optB88-vdW//r2SCAN+rVV10 gives the reaction O-[C3H9Si]* + MoO2Cl2 → O-MoO2Cl* + [C3H9Si]Cl at a full inhibitor layer of (dimethylamino)trimethylsilane (bound by SiMe3(NMe2) + H* → SiC3H9* + C2H7N; 3.0 per nm²) on hydroxylated m-ZrO₂(-111) with 4.5 bridging OH/nm² (1.33 nm² cell) (remark: not checked against measurements; the top may be a constrained point on the way into the layer) an apparent activation energy relative to the separated reactants of 0.65 eV.